Computed values

Formula & Symmetry & Functional & Remark & Result \\
\hline
Zn$_{11}$Sn & I4$_{1}$/amd & DFT-r2SCAN & - & Zn 3d partial density of states at the Fermi level per eV per Zn atom 0.005; Sn 5s partial density of states at the Fermi level per eV per Sn atom 0.010; Sn 5p partial density of states at the Fermi level per eV per Sn atom 0.33 \\
NbNi$_{12}$Ga$_{3}$ & P4/mmm & DFT-r2SCAN & - & ω$_{p}$ 2.23 eV; root mean square (RMS) electron velocity on the Fermi surface 2.09 ×10⁵ m/s; λ × ρ$_{0}$ 25.2 ×10⁻¹⁶ Ω m²; lowest Drude plasma frequency 1.61 eV; largest principal value of ω$_{p}$ 2.49 eV; ρ$_{0λ}$ along the best axis 20.4 ×10⁻¹⁶ Ω m² \\
Zr2WAl3 & R-3m & DFT-r2SCAN & - & mean Bader atomic volume of zirconium 16.2 Å^3; mean Bader atomic volume of tungsten 35.2 Å^3; mean Bader atomic volume of aluminum 13.2 Å^3 \\
CoSn & Pnma & DFT-r2SCAN & - & Pugh's ratio B/G 1.93; longitudinal sound velocity 4.39 km s⁻¹; speed of sound (transverse waves) 2.43 km s⁻¹; Debye-averaged speed of sound 2.71 km s⁻¹; Debye temperature (Θ$_{D}$) 314 K; minimum phonon thermal conductivity 0.78 W/m-K \\
BaAuP & P2$_{1}$3 & DFT-HSE06 & - & computed direct band gap 1.25 eV; computed energy gap including spin-orbit interaction 0.90 eV; computed smallest same-k valence-to-conduction gap with SOC 1.06 eV \\
RbCuCo$_{2}$Br$_{8}$ & P$\bar{3}$ & r2SCAN+U+rVV10 & - & formation energy -0.72 eV atom⁻¹ \\
MnCo$_{2}$ & P$\bar{3}$m1 & DFT-r2SCAN & - & imaginary dielectric function ε$_{2}$ (interband only) at 0.5 eV 52; imaginary dielectric function ε$_{2}$ (interband only) at 0.75 eV 27; imaginary dielectric function ε$_{2}$ (interband only) at 1 eV 24; imaginary dielectric function ε$_{2}$ (interband only) at 1.25 eV 21; imaginary dielectric function ε$_{2}$ (interband only) at 1.5 eV 21; imaginary dielectric function ε$_{2}$ (interband only) at 2 eV 17 \\
UHBrCl & R3m & r2SCAN+rVV10 & - & U–H nearest-neighbor distance 2.28 Å; U–Cl nearest-neighbor distance 2.88 Å; H–Br nearest-neighbor distance 3.00 Å \\
Sr$_{5}$MgIn$_{4}$ & P4/mmm & DFT-r2SCAN & metallic, and in good metals electrons carry most of the heat & Pugh's ratio B/G 1.58; longitudinal sound velocity 3.41 km s⁻¹; speed of sound (transverse waves) 2.00 km s⁻¹; Debye-averaged speed of sound 2.22 km s⁻¹; Debye temperature (Θ$_{D}$) 203 K; minimum phonon thermal conductivity 0.39 W/m-K \\
La$_{2}$MgIn$_{2}$ & P4/mbm & DFT-r2SCAN & - & average Bader charge of La 1.25 e; average Bader charge of Mg 0.97 e; average Bader charge of In -1.73 e \\
K$_{4}$Cd$_{2}$PbSn & Amm2 & r2SCAN shifted to the HSE06 gap & - & n(0) 3.60; clamped-ion dielectric permittivity ε(∞) 13.0; index of refraction at 589 nm 3.70; long-wavelength birefringence 0.884; optical birefringence at 589 nm 2.048; threshold energy for direct absorption of 1 per micrometer 0.54 eV \\
Mg$_{4}$NiBi$_{2}$ & I4/mcm & DFT-r2SCAN & - & imaginary dielectric function ε$_{2}$ (interband only) at 3 eV 13; imaginary dielectric function ε$_{2}$ (interband only) at 5 eV 5.4 \\
Cu$_{3}$Pt$_{4}$O$_{12}$ & Im$\bar{3}$ & DFT-r2SCAN & - & Cu spin moment magnitude (with SOC) 0.25 μB \\
W$_{2}$MoTe$_{4}$Se$_{2}$ & P$\bar{6}$m2 & r2SCAN+rVV10 & - & crystal density 8.46 g cm⁻³ \\
La$_{2}$PuS$_{5}$ & Pnma & DFT-r2SCAN & - & J$_{s}$ 0.25 T \\
Rb4GeWSe6 & P1 & r2SCAN+rVV10 & - & computed smallest same-k valence-to-conduction gap with SOC 1.20 eV \\
Ba$_{2}$Cu$_{2}$O$_{5}$ & Pna2$_{1}$ & DFT-r2SCAN & - & shear modulus μ 19.1 GPa; Young's modulus (Y) 50.1 GPa; ν 0.31; crystal density 5.26 g cm⁻³; B 37.2 GPa; Ranganathan–Ostoja-Starzewski anisotropy index 1.6 \\
Na$_{3}$Cd$_{2}$NpS$_{6}$ & C2/m & DFT-HSE06 & - & computed electronic band gap 1.55 eV \\
CmAtBr$_{2}$ & C2/m & r2SCAN+rVV10 & - & magnitude of the Cm spin magnetic moment with spin-orbit coupling 6.57 μB \\
HfRhAs & Pnma & DFT-r2SCAN & - & mean Bader atomic volume of hafnium 13.4 Å^3; mean Bader atomic volume of rhodium 17.3 Å^3; mean Bader atomic volume of arsenic 17.8 Å^3 \\
BaLa$_{3}$Ag$_{4}$ & P4/mmm & DFT-r2SCAN & - & imaginary dielectric function ε$_{2}$ (interband only) at 3 eV 6.8; imaginary dielectric function ε$_{2}$ (interband only) at 5 eV 5.7 \\
CoPtTe$_{4}$ & P2/m & r2SCAN+rVV10 & - & Co–Te nearest-neighbor distance 2.55 Å; Pt–Te nearest-neighbor distance 2.67 Å \\
Rh$_{7}$Pt$_{2}$ & P$\bar{3}$1m & DFT-r2SCAN & - & bulk modulus 281 GPa \\
PBr5 & Pbcm & r2SCAN+rVV10 & - & electron effective mass parallel to the layers 3.1 m₀; m*$_{DOS}$ (electrons) 1.5 m₀; 300 K effective density of conduction-band states N$_{C}$ 4.7e+19 cm⁻³; energy distance from the lowest conduction band to the next 0.00 eV; hole effective mass m$_{p}$* 3.0 m₀; intralayer hole effective mass 3.0 m₀ \\